Calculated properties

InTi3H (#221) by DFT (r2SCAN) → Bader partial charge averaged over Ti sites 0.81 e, Bader partial charge averaged over In sites -1.57 e, Bader partial charge averaged over H sites -0.88 e
B1 GdAs by r2SCAN+rVV10 → Bader partial charge averaged over Gd sites 1.70 e, Bader partial charge averaged over As sites -1.70 e
Rh2SrSb2 (#129) by DFT (r2SCAN) → Bader partial charge averaged over Sr sites 1.42 e, Bader partial charge averaged over Rh sites -0.76 e, Bader partial charge averaged over Sb sites 0.05 e
YbEuI4 (#10) by r2SCAN+rVV10 → Bader partial charge averaged over Eu sites 1.45 e, Bader partial charge averaged over Yb sites 1.49 e, Bader partial charge averaged over I sites -0.73 e
InPtYb (#189) by DFT (r2SCAN) → Bader partial charge averaged over Yb sites 1.44 e, Bader partial charge averaged over Pt sites -1.65 e, Bader partial charge averaged over In sites 0.21 e
PuMnBe2H8 (P-31m) by DFT (r2SCAN) → Bader partial charge averaged over Pu sites 1.80 e, Bader partial charge averaged over Mn sites 0.18 e, Bader partial charge averaged over Be sites 1.68 e, Bader partial charge averaged over H sites -0.67 e
Na6BaBr8 (Fm-3m) by r2SCAN+rVV10 → Bader partial charge averaged over Na sites 0.88 e, Bader partial charge averaged over Ba sites 1.50 e, Bader partial charge averaged over Br sites -0.85 e
Ag5La6Sb (#71) by DFT (r2SCAN) → Bader partial charge averaged over La sites 1.28 e, Bader partial charge averaged over Ag sites -1.21 e, Bader partial charge averaged over Sb sites -1.61 e
Y3CBi (#63) by DFT (r2SCAN) → Bader partial charge averaged over Y sites 1.45 e, Bader partial charge averaged over C sites -2.42 e, Bader partial charge averaged over Bi sites -1.93 e
AlIrRuSc (#216) by DFT (r2SCAN) → Bader partial charge averaged over Sc sites 1.57 e, Bader partial charge averaged over Ru sites -1.29 e, Bader partial charge averaged over Ir sites -2.20 e, Bader partial charge averaged over Al sites 1.93 e
MnCdTeO6 (#163) by r2SCAN+U → Bader partial charge averaged over Cd sites 1.46 e, Bader partial charge averaged over Mn sites 2.02 e, Bader partial charge averaged over Te sites 3.42 e, Bader partial charge averaged over O sites -1.15 e
PdCr4V5 (#123) by DFT (r2SCAN) → Bader partial charge averaged over V sites 0.55 e, Bader partial charge averaged over Cr sites -0.42 e, Bader partial charge averaged over Pd sites -1.08 e
RhLa (#63) by DFT (r2SCAN) → Bader partial charge averaged over La sites 1.28 e, Bader partial charge averaged over Rh sites -1.28 e
Nb2PaK3O9 (#164) by DFT (r2SCAN) → Bader partial charge averaged over K sites 0.84 e, Bader partial charge averaged over Pa sites 2.96 e, Bader partial charge averaged over Nb sites 2.89 e, Bader partial charge averaged over O sites -1.25 e
GaNi9Mn2 (#123) by DFT (r2SCAN) → Bader partial charge averaged over Mn sites 0.69 e, Bader partial charge averaged over Ni sites -0.20 e, Bader partial charge averaged over Ga sites 0.43 e
Zn2SnO4 (P4122) by DFT (r2SCAN) → Bader partial charge averaged over Zn sites 1.34 e, Bader partial charge averaged over Sn sites 2.53 e, Bader partial charge averaged over O sites -1.30 e
Hf4GeSb7 (#6) by DFT (r2SCAN) → Bader partial charge averaged over Hf sites 1.50 e, Bader partial charge averaged over Ge sites -0.60 e, Bader partial charge averaged over Sb sites -0.77 e
TlRuAcH6 (#156) by DFT (r2SCAN) → Bader partial charge averaged over Ac sites 2.03 e, Bader partial charge averaged over Ru sites 0.20 e, Bader partial charge averaged over Tl sites 0.39 e, Bader partial charge averaged over H sites -0.44 e
CuMg4La (#51) by DFT (r2SCAN) → Bader partial charge averaged over La sites 1.01 e, Bader partial charge averaged over Mg sites 0.68 e, Bader partial charge averaged over Cu sites -3.73 e
NiSiAsO (P4/nmm) by DFT (r2SCAN) → Bader partial charge averaged over Ni sites 0.04 e, Bader partial charge averaged over Si sites 1.77 e, Bader partial charge averaged over As sites -0.13 e, Bader partial charge averaged over O sites -1.69 e
Ni5CrSb (#123) by DFT (r2SCAN) → Bader partial charge averaged over Cr sites 0.86 e, Bader partial charge averaged over Ni sites -0.22 e, Bader partial charge averaged over Sb sites 0.24 e
FeMnSb6 (#12) by r2SCAN+rVV10 → Bader partial charge averaged over Mn sites 0.55 e, Bader partial charge averaged over Fe sites -0.08 e, Bader partial charge averaged over Sb sites -0.08 e
ScHfZr2 (R3m) by DFT (r2SCAN) → Bader partial charge averaged over Hf sites 0.00 e, Bader partial charge averaged over Zr sites -0.37 e
Zr3SnC2 (P63/mmc) by DFT (r2SCAN) → Bader partial charge averaged over Zr sites 1.75 e, Bader partial charge averaged over Sn sites -0.99 e, Bader partial charge averaged over C sites -2.13 e
SrLa5Al3 (P63/mcm) by DFT (r2SCAN) → Bader partial charge averaged over Sr sites 1.12 e, Bader partial charge averaged over La sites 0.83 e, Bader partial charge averaged over Al sites -1.76 e
Rb3Ti2Br9 (Cmc21) by r2SCAN+U+rVV10 → Bader partial charge averaged over Rb sites 0.87 e, Bader partial charge averaged over Ti sites 1.78 e, Bader partial charge averaged over Br sites -0.69 e
NbCrB2 (Amm2) by DFT (r2SCAN) → Bader partial charge averaged over Nb sites 1.23 e, Bader partial charge averaged over Cr sites 0.68 e, Bader partial charge averaged over B sites -0.96 e
Tm2Ba3O5Cl2 (#139) by DFT (r2SCAN) → Bader partial charge averaged over Ba sites 1.56 e, Bader partial charge averaged over Tm sites 2.11 e, Bader partial charge averaged over O sites -1.45 e, Bader partial charge averaged over Cl sites -0.82 e
Mn2NiO6 (#162) by r2SCAN+U → Bader partial charge averaged over Ni sites 1.46 e, Bader partial charge averaged over Mn sites 2.03 e, Bader partial charge averaged over O sites -0.92 e
Sn4Ga2Mn6Zr (#191) by DFT (r2SCAN) → Bader partial charge averaged over Zr sites 1.33 e, Bader partial charge averaged over Mn sites 0.30 e, Bader partial charge averaged over Ga sites -0.25 e, Bader partial charge averaged over Sn sites -0.66 e
CaBaAsF (#129) by r2SCAN+rVV10 → Bader partial charge averaged over Ba sites 1.57 e, Bader partial charge averaged over Ca sites 1.32 e, Bader partial charge averaged over As sites -2.02 e, Bader partial charge averaged over F sites -0.87 e
Sc5O (#15) by DFT (r2SCAN) → Bader partial charge averaged over Sc sites 0.41 e, Bader partial charge averaged over O sites -1.62 e